First-principles data

Mo2Rh4CoNi (Ima2, orthorhombic) by DFT-HSE06 (remark: doubtful: it includes the strain energy of another functional's geometry) → ΔH_mix relative to MoRh2Co (Amm2) and MoRh2Ni (Amm2) -15.75 meV/atom